Computed values

With transition-state theory on optB88-vdW//r2SCAN+rVV10 (no better than guessing on published processes), we obtain for the initial uptake of MoCl5 after the inhibitor N,N-dimethylaniline (100 Pa; a layer with a one-molecule gap in each cell wherever it stays) on uncovered Mo(110) vs. NH<sub>2</sub>/NH-terminated amorphous Si<sub>3</sub>N<sub>4</sub> (4.3 and 4.3 per nm² respectively) (P<sub>prec</sub> = 10 Pa) (remark: r2SCAN+rVV10 missed its lab check on sticking probabilities; first steps on ideal surfaces, not a film's selectivity; one patch of a glass that a learned potential made; the slab has a lower form; this approach missed its lab check on selectivity; uptake on Mo(110) may be too high; uptake on Si3N4 may be too high) a decadic logarithm of the uptake rate ratio r(Mo(110))/r(Si<sub>3</sub>N<sub>4</sub>) at 250 °C of 0.0, a decadic logarithm of the uptake rate ratio r(Mo(110))/r(Si<sub>3</sub>N<sub>4</sub>) at 400 °C of 0.0 and a decadic logarithm of the uptake rate ratio r(Mo(110))/r(Si<sub>3</sub>N<sub>4</sub>) at 550 °C of 0.4.